formula & theory & remark & energy of the hard-core configuration [meV per b] \\
\hline
W alloyed with 10% Re in the unstrained state & PBE in a virtual crystal & counted from the easy core & 120 \\